First-principles data

S on Si's site near the interface of pseudomorphic Si0.75Ge0.25 on Si(001), 2.1 Å into the Si from interface 1, at a site bonded to 4 Si
functional: r2SCAN meta-GGA
remark: one site in one model; one charge is only metastable; the same calculation in HSE06 missed its lab check
ε(+2/+1) − E_VBM, Si0.75Ge0.25: -0.03 eV